DFT results

ordered InP$_{0.5}$As$_{0.5}$ (R3m), +1% (0001) biaxial strain by GFN1-xTB (tight binding) => lowest q = 0 optical phonon frequency ν$_{opt}$ (minus sign if imaginary) 18.79 1/cm
NaBiTi$_2$O$_6$ (BNT) (Imm2) by vdW-DF3-opt1 => cell volume per atom 11.4 Å³ per atom